DFT results

Q: What does HSE06 on r2SCAN geometries give for a Zn atom (bonded to 4 O; 3.99 Å from the defect) at an O vacancy (charge +2; the missing O was bonded to 2 In and 2 Zn; nearest metals In at 2.2 Å, Zn at 2.3 Å, Zn at 2.5 Å, In at 2.7 Å and Zn at 2.9 Å) in a-InZnO (In:Zn = 1:1) (remark: such values missed their lab check; a learned potential made the glass; includes a lasting rearrangement of the glass)?
A: The zinc-67 quadrupolar coupling C_Q is 16.9 MHz.

Q: What does PBEsol ΔSCF on r2SCAN+rVV10 geometries give for a Cl atom (bonded to 3 Co of the surface) of the adsorbed product of the step WCl5 → WCl4* + Cl* on adsorbate-free Co(0001) (areal coverage of 1.19 per square nanometer) (remark: not checked against measurements; the program warned about the relaxation's electronic state; the product may have lower forms)?
A: The BE(Cl 2p3/2) + Φ(adsorbate-free surface) − BE(Cl 2p3/2, Cl bonded to H in HCl gas) is -3.63 eV.

Q: What does r2SCAN+rVV10 give for a bilayer of HfSSe (Se-Hf-S from the bottom) on HfSSe (S-Hf-Se from the bottom) sliding from AbC AbC to AbC BcA stacking (sites lettered from the bottom, anions in capitals) (remark: not checked against measurements)?
A: The lattice constant set equal to that of the freestanding monolayer is 3.687 Å, the absolute electrostatic potential step across an isolated HfSSe layer on this lattice is 0.055 V, the interlayer binding energy in AbC AbC stacking is 17.62 meV Å⁻², the barrier for layer sliding away from the AbC AbC registry is 25.98 meV per unit cell, the interlayer sliding barrier per area (AbC AbC start) is 2.207 meV Å⁻² and the barrier for layer sliding away from the AbC BcA registry is 5.05 meV per unit cell.

Q: What does r2SCAN give for an O atom (bonded to 4 In; 2.60 Å from the defect) at an O vacancy holding two H (charge +2; as one H on metal and a hydroxyl; the missing O was bonded to 4 In; nearest metals In at 2.1 Å, In at 2.2 Å, In at 2.5 Å, In at 2.6 Å and Ga at 3.6 Å) in a-InGaO (In:Ga = 2:1) (remark: not checked against measurements; a learned potential made the glass; without the cell's charged background, about 0.2 eV higher per unit of positive charge; with the core hole its sign may differ)?
A: The ΔE_B(O 1s, initial state) with respect to the pristine-film O average is -0.04 eV and the O 1s BE shift (initial state only, same atom, defective minus pristine) is 0.23 eV.

Task: estimate the r2SCAN molecular dynamics result for the recoil ejection of Cu from the surface of bare Cu2O(111) (kick along the outward normal to the Cu atom, which has 1 Cu-O bond to the surface and lies 1.23 Å below the highest atom, 1.24 nm² cell at 0 K, one trajectory after a recoil of 4.418 eV) (remark: may be off, as the trajectory didn't conserve energy well).
Answer: restoring force on Cu at 15.23 fs 1.17 eV/Å, restoring force on Cu at 31.24 fs 1.02 eV/Å, restoring force on Cu at 45.57 fs 1.26 eV/Å, restoring force on Cu at 63.57 fs 1.32 eV/Å, restoring force on Cu at 84.57 fs 1.34 eV/Å and restoring force on Cu at 108.57 fs 1.12 eV/Å

Q: What does HSE06 on r2SCAN geometries give for an O atom (bonded to 1 In and 2 Ga; 3.90 Å from the defect) at interstitial H (charge +1; as a hydroxyl; nearest metals Zn at 2.4 Å, In at 2.6 Å, Zn at 2.8 Å, Ga at 3.2 Å and Ga at 3.4 Å) in a-InGaZnO (In:Ga:Zn = 3:2:1) (remark: such values missed their lab check; a learned potential made the glass)?
A: The ¹⁷O quadrupolar coupling constant C_Q is 4.96 MHz.

Q: What does r2SCAN molecular dynamics give for one impact of a neutral 35 eV Ar atom on pristine Si(100) in the p(2×2) asymmetric-dimer structure (normally incident, offset 0.1 Å from the centre of the widest interatomic gap at the top, straight-line path 2.00 Å from one Si 1.4 Å below the top and 0.10 Å from a second Si 2.7 Å below the top, T_s = 0 K, depth positive into the host from its highest atom, negative above) (remark: one trajectory, not a mean)?
A: The slab kinetic energy at 31.1 fs is 7.49 eV, the slab kinetic energy at 38.8 fs is 22.61 eV, the slab kinetic energy at 201.2 fs is 4.40 eV, the slab kinetic energy at 369.2 fs is 4.35 eV, the slab kinetic energy at 528.2 fs is 3.14 eV and the slab kinetic energy at 651.2 fs is 2.22 eV.

Q: What does rev-vdW-DF2 give for the reaction Rh(C2H4)2(Cp)* → Rh(C2H4)(Cp)* + C2H4* on Rh(111) precovered with 12.7 H per nm² (supercell area of 1.57 nm²) (remark: this method missed its lab check on clean surfaces' barriers; only an estimate, as no saddle converged)?
A: The E_TS − E_IS, with the adsorbed reactant as initial state is 1.22 eV and the change in transition-state energy from the clean surface, with both energies relative to the gas is 0.00 eV.

Q: What does HSE06 on r2SCAN+rVV10 geometries give for Ti-doped antipolar orthorhombic Pbca ZrO2 with 12.5% of the cation sites occupied by Ti (polar-phase (111) in-plane lattice, ε_∥ = 0%, this phase in its lowest-energy epitaxial orientation, single quasirandom Zr28Ti4O64 supercell) (remark: not checked against measurements)?
A: The relative energy with respect to the ferroelectric Pca2_1 film is 7.3 meV per formula unit.

Q: What does r2SCAN ΔSCF on HSE06 geometries give for an O atom (bonded to 1 N at 1.48 Å and 2 Hf at 2.35 to 2.40 Å; 1.5 Å from the defect's centre; 0.4 Å into the amorphous HfO2 from the interface at the N face (000-1) of GaN) at an N dangling bond (backed by three Ga) (charge +1; 0.9 Å into the GaN from the interface at the N face (000-1) of GaN) in a stack of HfO2 on GaN(0001) (remark: atoms' shifts narrowly missed their lab check; one small model of the interface; the defect has rebonded away from its first site)?
A: The O 1s CLS vs. the same atom with the defect absent is 1.58 eV.

Q: What does r2SCAN ΔSCF on r2SCAN+rVV10 geometries give for a C atom (bonded to 2 H and 2 C; one of 2 alike) of intact adsorbed BuOH on Mo(110), with half a layer of O in threefold hollows (2×1) (coverage 0.89 per nm²) (remark: not checked against measurements)?
A: The initial-state part of the C 1s shift (relative to C bonded to 2 H and 2 C in gaseous BuOH, a mean over 2 such atoms, after adding the adsorbate-free surface's work function) is 1.21 eV.

Task: estimate the r2SCAN+rVV10 result for (Zn, Zr) co-doped layered hexagonal GaN with 8.33% Zn and 8.33% Zr on the cation sites, layers held flat (Ga40Zn4Zr4N48 SQS supercell, one configuration, coherent with wurtzite (0001) at +2% biaxial strain) (remark: not checked against measurements).
Answer: a lattice parameter 3.288 Å and cell parameter c 4.851 Å

Task: estimate the r2SCAN molecular dynamics result for the F PKA in AlF3 (α-AlF3, recoil atom with 2 Al neighbours, 176 atoms, 0 K, launched along [0.7 0.3 -1 0.95] at 28° to the nearest bonded neighbour, passing 0.8 Å from the F atom 5.0 Å along the track) (remark: not checked against measurements; from the kinematics of one head-on collision with a free atom).
Answer: threshold H ion energy for any lasting displacement damage 214 eV, threshold He ion energy for any lasting displacement damage 71.3 eV, threshold B ion energy for any lasting displacement damage 44.3 eV, threshold F ion energy for any lasting displacement damage 41.0 eV, threshold Ar ion energy for any lasting displacement damage 46.9 eV and threshold As ion energy for any lasting displacement damage 63.5 eV

Q: What does harmonic transition-state theory on optB88-vdW//rev-vdW-DF2 give for cleavage of SiH2I2* into SiHI2* + H* on a NbSi2(10-12) slab terminated by Si and pre-covered by 7.8 CH3O per nm² (supercell area of 1.53 nm²) (remark: the same calculation in rev-vdW-DF2 missed its lab check on clean surfaces' barriers; the barrier may be too high, as the path starts above the reactants' lowest state; the surface itself rearranges; the layer rearranges into a higher form than its reference, and a lower one may exist; the barrier may be too low, as DFT didn't follow the whole path)?
A: The log10(s_r) at 300 °C, with s_r the reactive sticking coefficient without blocking by the layer is -11.4.

Task: estimate the rev-vdW-DF2 result for the HCOOH + F → HCOO + HF reaction with all species adsorbed on Ir(100) (remark: not checked against measurements).
Answer: surface reaction energy ΔE, each adsorbate in its own cell -0.34 eV

Task: estimate the RPBE//rev-vdW-DF2 result for SiHI2 on the Co/Si-terminated (100) facet of CoSi after preadsorption of 1.9 Cp rings per nm² (supercell area of 1.56 nm²) (remark: the same calculation in rev-vdW-DF2 missed its lab check on clean surfaces; the clean surface's cell may differ in width).
Answer: ΔE_ads relative to the clean surface (positive = weaker adsorption) 0.34 eV